Simulation summary

Mg$_{5}$Zn (space group Amm2, orthorhombic), +3% biaxial (100) strain at constant perpendicular cell length | DFT-HSE06 | theoretical band gap 0.00 eV